Simulation summary

According to PBEsol+D3(BJ)-ATM, InGaS2 in P-6m2 has a formation enthalpy of -0.64 eV per atom.
At the SCAN level, As1 Bi2 Ga2 In1 in Cm (remark: doubtful: it includes the strain energy of another functional's geometry) shows a formation enthalpy of -0.10 eV per atom.
At the PET-OMat-S (machine-learned potential) level, S8 V1 W3 in Pmm2 (remark: doubtful: it includes the strain energy of another functional's geometry) shows a formation enthalpy of -0.82 eV per atom.
At the PW91 level, N5 Nb4 Ta1 in P-6m2 (remark: doubtful: it includes the strain energy of another functional's geometry) shows a formation enthalpy of -1.42 eV per atom.
At the PBE level, Ta3Co5C2 in P4/mbm shows a formation enthalpy of -0.05 eV per atom.
According to PBEsol, Ga1 In2 P3 in I-4m2 has a formation enthalpy of -0.25 eV per atom.
At the PET-MAD-S 1.6 (machine-learned potential) level, Cd1 S1 Se1 Zn1 in P-6m2 (remark: doubtful: it includes the strain energy of another functional's geometry) shows a formation enthalpy of -0.50 eV per atom.
At the PBE level, Pb2Si3C2Ge3 in Imm2 shows a formation enthalpy of 0.35 eV per atom.